W2GaCuO8 in C2/c, #15, N on the O site (next to 1 Cu and 2 W), 1 in 32 / DFT-HSE06 (remark: doubtful: it includes the strain energy of another functional's geometry) / substitutional energy 3.52 eV
chalcopyrite SnZnAs2, Sc on the Zn site, 1 in 8 / DFT (LDA) (remark: doubtful: it includes the strain energy of another functional's geometry) / substitutional energy -0.34 eV